OH-terminated amorphous Al2O3 (7.2 OH nm⁻²), reaction GaCl3 → GaCl2* + Cl* at a full inhibitor layer of aniline (bound by aniline + OH* → C6H6N* + H2O; 4.5 per nm²), 1.11 nm² cell; rev-vdW-DF2//r²SCAN+rVV10 (remark: not checked against measurements; one patch of a glass that a learned potential made; the slab has a lower form); ΔETS (vs. separated reactants): 0.63 eV; reaction barrier from the adsorbed state: 1.12 eV; change in transition-state energy due to the inhibitor (inhibited − uninhibited, most favorable site on each): 2.11 eV
TiN(100) (clean surface), reaction MoCl5 → MoCl4* + Cl* at a full inhibitor layer of methanesulfonic acid (bound by MeSO3H → CH3SO3* + ½ H2; 5.6 per nm²), less one molecule per cell,, 1.78 nm² cell, gas at 10 Pa; transition-state theory on rev-vdW-DF2//r²SCAN+rVV10 (remark: not checked against measurements; each molecule is taken to wait as the bound ion; from a constrained structure, not a true saddle; with estimated vibrations); log10(k_rev/s⁻¹) at 400 °C: 8.0
OH-terminated amorphous HfO2 (6.7 OH nm⁻²), reaction HfCl4 → HfCl3* + Cl* at a full inhibitor layer of isopropanol (bound by iPrOH + OH* → C3H7O* + H2O; 5.0 per nm²), 1.19 nm² cell, gas at 10 Pa; transition-state theory on ωB97M-V//r²SCAN+rVV10 (remark: not checked against measurements; from a constrained structure, not a true saddle; one patch of a glass that a learned potential made; with estimated vibrations); log10(k/s⁻¹) from the adsorbed state at 250 °C: 1.6
amorphous WO3 with 4.1 OH per nm² (a model of tungsten's native oxide), carrying the product of Mo(C6H6)2 → Mo(C6H6)* + C6H6, reaction Mo(C6H6)* + H2 → MoH(C6H6)* + H* (with that H on an atom that held the fragment), 1.46 nm² cell; r²SCAN+rVV10 (remark: its electronic state is in doubt; one patch of a glass that a learned potential made; the precursor's own reaction is doubtful); partial charge of the reacting O atom at the transition state from Bader analysis: -1.19 e; partial charge of the reacting Mo atom at the transition state from Bader analysis: 1.56 e
dried amorphous SiO2 with 1.4 × 10¹⁴ free OH/cm² and strained, exposed surface Si, reaction C6H6N* + H2 → aniline + H* at a full inhibitor layer of aniline (bound by aniline → C6H6N* + H*; 1.4 per nm²), 1.45 nm² cell; ωB97M-V//r²SCAN+rVV10 (remark: r2SCAN+rVV10 missed its lab check on layers' densities and losses; a higher saddle may lie on the way; a lower path may exist; one patch of a glass that a learned potential made; the slab has a lower form); reaction barrier from the adsorbed state: 2.46 eV; ΔETS (vs. separated reactants): 2.38 eV
Ru(0001)-(2×2)-O (0.25 ML, hcp sites), bis(ethylcyclopentadienyl)ruthenium adsorbed on a full inhibitor layer of (dimethylamino)trimethylsilane (bound by SiMe3(NMe2) → SiC3H9* + C2H6N*; 1.1 per nm²), 1.76 nm² cell; transition-state theory on optB88-vdW//r²SCAN+rVV10 (remark: not checked against measurements; with estimated vibrations); Arrhenius activation energy Ea,des for desorption of the intact molecule, T = 250 °C: 1.06 eV; log10 of the first-order rate constant for molecular desorption in s⁻¹ at 150 °C: 5.6; log10 of the first-order rate constant for molecular desorption in s⁻¹ at 250 °C: 8.1; log10 of the first-order rate constant for molecular desorption in s⁻¹ at 350 °C: 9.7
O-precovered W(110) (θ = 0.5 ML, threefold hollows, 2×1 structure), reaction HfCl4 → HfCl3* + Cl* at a full inhibitor layer of aniline (bound by aniline → C6H6N* + ½ H2; 3.5 per nm²), 1.70 nm² cell, gas at 10 Pa; transition-state theory on optB88-vdW//r²SCAN+rVV10 (remark: not checked against measurements; the product can fall back, so it assumes a further step that takes 1 s; the top may be a constrained point on the way into the layer; with estimated vibrations); log10 of the net rate per site in s⁻¹ at 150 °C, for this reaction in the absence of competing ones: -22.4; log10 of the net rate per site in s⁻¹ at 250 °C, for this reaction in the absence of competing ones: -20.7; log10 of the net rate per site in s⁻¹ at 350 °C, for this reaction in the absence of competing ones: -19.5
OH-terminated wz-CoO(0001), 5.7 bridge-bonded OH per nm², a model for cobalt's native oxide, reaction Ru(tmm)(CO)3 → C7H5O3Ru* + H* (by C-H scission, and then H2O leaves to the gas; Ru(tmm)(CO)3 = tricarbonyl(trimethylenemethane)ruthenium) at a full inhibitor layer of aniline (bound by aniline + OH* → C6H6N* + H2O; 3.6 per nm²), 1.40 nm² cell, gas at 10 Pa; transition-state theory on rev-vdW-DF2//r²SCAN+rVV10 (remark: not checked against measurements; an upper limit; assumes that the by-product leaves freely; from a constrained structure, not a true saddle; other bonds change too; the final products' energy is unknown; the product isn't quite the equation's; this method nearly closes the oxide's gap; with estimated vibrations); log10 of the net rate per site in s⁻¹ at 150 °C, for this reaction in the absence of competing ones: -15.9; log10 of the net rate per site in s⁻¹ at 250 °C, for this reaction in the absence of competing ones: -13.0; log10 of the net rate per site in s⁻¹ at 350 °C, for this reaction in the absence of competing ones: -11.0